Q: What does DD-RSH-CAM give for a Pt-for-Sn substitution in rutile tin(IV) oxide (P4$_2$/mnm)?
A: The highest stable charge is 2 e and the lowest stable charge is 0.00 e.

Task: estimate the r²SCAN result for Mo diffusion along the coincidence-site-lattice interface between Cu(111) and β-Si$_3$N$_4$(0001) (matched at 9:1 surface cells, rotated by 0°, Si3N4 strained by -0.3% and -0.3%) (remark: this method missed its lab check; an idealized interface).
Answer: migration barrier of the pair of substitutional Mo and a vacancy on Cu sites (along [-101]) 1.11 eV, migration barrier of the pair of substitutional Mo and a vacancy on Cu sites (along [1-21]) 1.11 eV, migration barrier of the Mo interstitial or interstitialcy (along [-101]) 1.75 eV and migration barrier of the Mo interstitial or interstitialcy (along [1-21]) 1.75 eV

Task: estimate the r²SCAN result for a Ga atom (bonded to 4 O at 1.83 to 1.89 Å) in amorphous Ga-Zn mixed oxide with a molar Ga-to-Zn ratio of 5:1 (defect-free, quenched sample 7) (remark: such values missed their lab check; a learned potential made the glass).
Answer: quadrupole coupling C_Q of ⁷¹Ga -19.5 MHz and field-gradient asymmetry η 0.84

Q: What does ωB97M-V//ωB97X-D3(BJ) give for the gas-phase dissociative ionization e⁻ + Nb(NMe2)5 → Nb(NMe2)4 + NMe2⁺ (rearranged) + 2 e⁻ (remark: not checked against measurements)?
A: The thermochemical threshold energy at 0 K is 7.83 eV.

Task: estimate the r2SCAN+rVV10 on rev-vdW-DF2 geometries result for an ordered monolayer of the phosphonic acid C18H39O3P (R-PO(OH)2 → RPO3* + H2, R = octadecyl) on bare Co(0001) (3.81 molecules per nm², 1 per cell) (remark: not checked against measurements; uncertain by about 0.2 μB).
Answer: change in the ferromagnetic slab's spin moment on coating 0.7 μB per molecule

Task: estimate the ωB97M-V/SMD//B3LYP-D4 result for the aqueous cleavage of the Hf-O bond of Hf(OH)F2-OHf(OH)3 (a cluster model of HfO2) by HF (3 further explicit waters, etchant at 1 mol/L, a path on which the metal first binds the new group) (remark: this method missed its lab check; the metal has fewer neighbors than in many solids, so may react far more easily than its film; the metal may hold too few waters; ωB97M-V's barriers on metals are below measured ones; forms with a further bridge, which can be much lower, were left out).
Answer: Gibbs energy barrier at 25 °C (largest rise from the reactants or any minimum reached first) 63.2 kJ/mol and log10 of the Eyring rate per bond in s⁻¹ (25 °C, 1 mol/L of etchant) 1.7

Q: What does r2SCAN-D4/SMD//B3LYP-D4 give for H$_3$PO$_4$ attack on a SiF$_3$-N(CH$_3$)SiH$_3$ cluster representing SiCN with Si–N bond rupture in aqueous medium (3 further explicit waters, etchant at 1 mol/L, associative path) (remark: this method missed its lab check; the change with temperature is unreliable; rough, as its top isn't a saddle; ωB97M-V's Si-N barriers are far below those from measured etch rates)?
A: The log10 of the Eyring rate per bond in s⁻¹ (80 °C, 1 mol/L of etchant) is 6.2 and the log10 of the Eyring rate per bond in s⁻¹ (160 °C, 1 mol/L of etchant) is 5.6.

Q: What does r²SCAN give for an O atom (bonded to 3 In and 1 Zn; 3.59 Å from the defect) at an O vacancy holding two H (charge +2; as one H on metal and a hydroxyl; the missing O was bonded to 4 In; nearest metals In at 2.1 Å, In at 2.3 Å, In at 2.3 Å, In at 2.7 Å and Zn at 3.7 Å) in amorphous In-Zn mixed oxide with a molar In-to-Zn ratio of 2:1 (remark: not checked against measurements; a learned potential made the glass; without the cell's charged background, about 0.2 eV higher per unit of positive charge; with the core hole its sign may differ)?
A: The initial-state O 1s binding-energy shift (relative to its element's mean in the defect-free film) is 0.22 eV and the initial-state O 1s binding-energy shift (relative to the same atom without the defect) is 0.01 eV.

Task: estimate the HSE result for Mg in an interstitial position in ferroelectric lithium metaniobate (remark: a lower state may be missing; the host's gap is unsure; the guest may have taken a host atom's site; this method missed its lab check).
Answer: transition level below conduction band (+2/+1) 0.53 eV

Task: estimate the ωB97M-V/C-PCM//B3LYP-D4 result for HF$_2$⁻-induced cleavage of the Si-C bond of SiF$_3$-CH$_2$OH in water (cluster model of an as-deposited or plasma-treated low-k film) (3 further explicit waters, etchant at 1 mol/L, associative path) (remark: this method missed its lab check; the change with temperature is unreliable).
Answer: log10 of the Eyring rate per bond in s⁻¹ (80 °C, 1 mol/L of etchant) -3.1

Task: estimate the ωB97M-V/SMD//B3LYP-D4 result for the reaction S(O)$_2$(OH)(OOH) + SiH(OH)$_3$ → H$_2$SO$_4$ + Si(OH)$_4$ in aqueous solution (undissociated molecules at 1 mol/L in pure water, no explicit solvent) (remark: checked against only a few measurements).
Answer: Gibbs energy of reaction at 25 °C -468.1 kJ/mol and electronic energy of reaction -475.7 kJ/mol

Task: estimate the GGA-PBEsol result for Pt$_3$Ge$_2$ (Cmcm) (remark: not checked against measurements; the lattice has imaginary phonons at 295 K in one or more functionals).
Answer: ballistic conductance per area (across the (001) plane) 0.519 ×10¹⁵ S/m², ballistic conductance per area (across the (100) plane) 0.747 ×10¹⁵ S/m², ballistic conductance per area (across the (010) plane) 0.492 ×10¹⁵ S/m², ballistic conductance per area (across the (110) plane) 0.726 ×10¹⁵ S/m², ballistic conductance per area (across the (101) plane) 0.700 ×10¹⁵ S/m² and ballistic conductance per area (across the (011) plane) 0.507 ×10¹⁵ S/m²

Task: estimate the r2SCAN ΔSCF on HSE06 geometries result for an O atom (bonded to 2 Si at 1.62 Å with an angle of 132°; 3.2 Å from the defect's centre; 4.8 Å into the amorphous SiO2 from the other interface) at interstitial H (charge -1; 3.8 Å into the amorphous SiO2 from the interface) in a stack of SiO$_2$ on (001) silicon (model 2) (remark: atoms' shifts narrowly missed their lab check; one small model of the interface).
Answer: core-level O 1s binding-energy shift (relative to the mean line inside the amorphous SiO2 without the defect) -0.56 eV

Q: What does GGA-PBEsol give for the 8-formula-unit perovskite BaZrO$_3$ cell containing 2 Y in place of Zr and 1 vacant O site (lowest arrangement found, stress-free, space group Pmm2, pseudocubic axes a ≤ b ≤ c) (remark: the same calculation in PBEsol on the r2SCAN+rVV10 structure missed its lab check)?
A: The optical permittivity along a is 4.78, the optical permittivity along b is 4.71 and the optical permittivity along c is 4.79.

Task: estimate the PBEsol ΔSCF on r2SCAN+rVV10 geometries result for a C atom (in C6H18HfN3; bonded to 3 H and N; one of 6 alike) of the adsorbed product of the step Si-H* + Hf(NMe2)4 → Si-Hf(NMe2)3* + HNMe2 on H/Si$_{0.5}$Ge$_{0.5}$(100)-(2×1) with two H per dimer, one on each atom (coverage 0.82 per nm²) (remark: not checked against measurements; one random arrangement of the alloy; the product may have lower forms).
Answer: core-level C 1s binding-energy shift (relative to C bonded to 3 H and N in gaseous Hf(NMe2)4, a mean over 8 such atoms) -0.13 eV

Q: What does r2SCAN+rVV10 give for O2 adsorbed on amorphous Ta2O5 with 4.7 OH per nm² (coverage 0.79 per nm², intact) (remark: one small patch, and a learned potential made the glass; the surface is metastable, as it has a lower form)?
A: The net Bader charge on the adsorbate is -0.01 e, the vacuum level shift on adsorption is 0.01 eV and the magnitude of the adsorbate's Hirshfeld spin moment is 1.98 μB.

Q: What does RPBE at r2SCAN's lattice give for a vanadium-for-Si substitution next to a P-for-C substitution in 4H-carborundum (P6$_3$mc) (4H polytype, charge +1, Cs but nearly C3v symmetry, atom: the defect's P, with 3 Si and 1 V as neighbours)?
A: The single-atom (Einstein) wavenumber (stiffest axis, with all other atoms held) is 440 cm-1.

Task: estimate the r2SCAN+rVV10 result for one Ne atom in amorphous HfAl$_2$O$_5$ network (at one cell's lowest site, centred 2.3 Å from the nearest atom of the undisturbed glass, closest contact Ne to O 2.46 Å, at rest) (remark: a learned potential made the glass).
Answer: harmonic wavenumber of the guest with the glass held still (highest mode) 240 cm-1, harmonic wavenumber of the guest with the glass held still (2nd highest mode) 210 cm-1 and harmonic wavenumber of the guest with the glass held still (3rd highest mode) 180 cm-1

Q: What does rev-vdW-DF2 give for H in place of one Rh atom in the top plane of the Rh(110) surface (H sits at the side of the vacancy, whose formation is included)?
A: The height of H above the clean surface's top atoms is 0.26 Å, the displacement of H from the lattice site is 1.56 Å, the distance from H to the nearest Rh is 1.75 Å, the Bader charge of H is -0.13 e and the largest displacement of a host atom is 0.07 Å.

Q: What does DD-PBE0 on HSE06 geometries give for Os on Si's site in α-quartz SiO2 (P3221) (charge +2, spin 1, about C2 symmetry, nucleus: O with 2 Si at 1.58 to 1.62 Å, 3.95 Å from the atom with the most spin, mean of 2 alike) (remark: the ground state is unsure)?
A: The isotropic ¹⁷O hyperfine coupling a is -0.33 MHz, the axial ¹⁷O hyperfine coupling b (A∥ = a + 2b) is -0.53 MHz, the quadrupole coupling eQVzz/h of ¹⁷O is -5.60 MHz and the net spin on the atom (in its Voronoi cell) is 0.004 electrons.

Task: estimate the DD-r2SCAN result for the vacancy-N pair ($\mathrm{V_{In}}$–$\mathrm{N_{O}}$) in c-diindium trioxide (on the In site with 6 O neighbours at a mean 2.19 Å, net spin 1 μB at charge +3 and 0 μB at charge +2) (remark: it has rearranged away from the named sites; one charge is never the lowest (negative U); the same atoms are lower as another defect; the host also self-traps holes; such barriers missed their lab check, and real ones can be far lower).
Answer: classical capture barrier from the configuration-coordinate curves (hole capture at charge +2) 0.01 eV and Marcus capture barrier (hole capture at charge +2) 0.02 eV

Q: What does r²SCAN give for a Ca-for-Si substitution in ruthenium monosilicide (RuSi) (Pm$\bar{3}$m) (rich limits set by the pure elements or spontaneous vacancies, ignoring other compounds) (remark: not checked against measurements; may not be converged with the cell's size)?
A: The solution energy (Ru-rich, Ca from bulk Ca) is 0.91 eV and the solution energy (Si-rich, Ca from bulk Ca) is 1.18 eV.

Q: What does HSE06 + one-dimensional multiphonon theory give for a C-for-O substitution in wurtzite zinc monoxide (P6$_3$mc) (net spin 2 μB at charge 0 and 1 μB at charge -1) (remark: from an extrapolated curve; other routes probably dominate; such values missed their lab check badly, and real capture can be far faster)?
A: The direct multiphonon capture cross-section at 300 K (hole capture at charge -1) is 8e-22 cm², the direct multiphonon capture cross-section at 150 K (hole capture at charge -1) is 3.4e-23 cm², the direct multiphonon capture cross-section at 450 K (hole capture at charge -1) is 1.5e-20 cm², the direct multiphonon capture coefficient at 300 K (hole capture at charge -1) is 7.1e-15 cm³/s and the activation energy of the capture cross-section near 300 K (hole capture at charge -1) is 0.17 eV.

Q: What does rev-vdW-DF2 give for gaseous LiC10H28NOSi2, the monomer of Li2(hmds)2(C4H10O)2 (C4H10O has SMILES CCOCC) (from the crystal with space group P-4n2, 2 formula units per primitive cell)?
A: The lowest harmonic wavenumber is 9 cm-1.

Q: What does HISS give for the H-Y pair ($\mathrm{H_{i}}$–$\mathrm{Y_{Zr}}$) in ordered Hf$_{0.5}$Zr$_{0.5}$O$_2$ (Pc) (net spin 0 μB at charge 0 and 1 μB at charge -1) (remark: one charge is never the lowest (negative U); the host itself traps this carrier about as well; this method missed its lab check)?
A: The transition level above valence band (0/-1) is 6.17 eV and the transition level below conduction band (0/-1) is 0.33 eV.

Task: estimate the r2SCAN-D4/SMD//B3LYP-D4 result for the aqueous cleavage of the Sn-O bond of Sn(OH)3-OSn(OH)3 (a cluster model of SnO2) by H3PO4 (3 further explicit waters, etchant at 1 mol/L, a path on which the metal first binds the new group) (remark: this method missed its lab check; the vibrations don't confirm a saddle; includes the metal's uptake of water; the metal may hold too few waters; forms with a further bridge, which can be much lower, were left out).
Answer: Gibbs energy of the first transition state relative to the separated reactants (Sn-O forms and H transfer, 25 °C) -82.8 kJ/mol

Task: estimate the LAK on r2SCAN geometries result for an O atom (bonded to 1 Ga and 3 Zn; 3.75 Å from the defect) at an O vacancy holding one H (charge -1; as H on metal; the missing O was bonded to 1 Ga and 3 Zn; nearest metals Ga at 1.7 Å, Zn at 1.9 Å, Zn at 2.1 Å, Zn at 2.3 Å and Ga at 3.5 Å) in amorphous Ga-Zn mixed oxide with a molar Ga-to-Zn ratio of 1:2 (remark: such values missed their lab check; a learned potential made the glass; metals trap two of the electrons, and in HSE06 such forms are almost never as stable as charge +1).
Answer: quadrupole coupling C_Q of ¹⁷O -2.03 MHz

Task: estimate the r2SCAN+rVV10 result for the band of the C-C stretch of CH3 bonded to C (mixed with the rock of CH3 bonded to C; the highest in wavenumber of 4 such; 2 modes per cell) at the reacting site after the step SiH3(NiPr2) → SiH3* + NiPr2* on bare Ru(0001) (1.0 nm² cell) (remark: such values missed their lab check in r2SCAN+rVV10; the product may have lower forms).
Answer: harmonic wavenumber (intensity-weighted mean) 1108 cm-1

Q: What does r²SCAN give for O interstitial near the amorphous ZrO$_2$/amorphous SiO$_2$ interface (0.6 Å into the amorphous ZrO2 from interface 1, bonded to 2 O at charge +2, bonded to 2 Si + 1 Zr at charge -2) (remark: one site in one model; includes a wider rearrangement of the stack; the defect moves or rebonds away from this site; not converged with the cell's size; an unsure charge correction; its depth differs with its charge; the same calculation in HSE06 missed its lab check)?
A: The effective correlation energy U (charge -1) is -1.20 eV.

Q: What does transition-state theory with Eckart tunneling on PBE0-D3(BJ)//ωB97X-D3(BJ) give for Mo(N(CH$_3$)$_2$)4 + SiH$_2$Cl$_2$ → Mo(N(CH$_3$)$_2$)3(SiHCl$_2$) + HN(CH$_3$)$_2$ (silylation, gas phase) (remark: not checked against measurements; part of the path wasn't followed, so the barrier may be higher)?
A: The log10 of the rate constant in cm³ molecule⁻¹ s⁻¹ (100 °C, high-pressure limit) is -26.9, the log10 of the rate constant in cm³ molecule⁻¹ s⁻¹ (200 °C, high-pressure limit) is -24.4, the log10 of the rate constant in cm³ molecule⁻¹ s⁻¹ (300 °C, high-pressure limit) is -22.7 and the log10 of the rate constant in cm³ molecule⁻¹ s⁻¹ (400 °C, high-pressure limit) is -21.5.

Task: estimate the HSE06 (partly with r2SCAN force constants) + T-matrix and Boltzmann transport result for a Sn-for-Zn substitution in zinc telluride (ZnTe) (F$\bar{4}$3m) (neutral, Sn relaxed off the site, like an interstitial beside a vacancy, 1e20 defects/cm³) (remark: the same calculation in r2SCAN missed its lab check).
Answer: lattice thermal conductivity at 200 K 10.5 W/(m K), lattice thermal conductivity at 400 K 6.50 W/(m K) and lattice thermal conductivity at 600 K 4.68 W/(m K)

Q: What does r2SCAN+rVV10 give for the band of the antisymmetric deformation of CH3 bonded to N (4 modes per cell) at the reacting site after the step SiMe3(NMe2) → SiMe3* + NMe2* on clean β-Ga$_2$O$_3$(010) surface (1.4 nm² cell) (remark: not checked against measurements; the product may have lower forms)?
A: The infrared intensity (per cell, field normal to the surface) is 7.5 km/mol.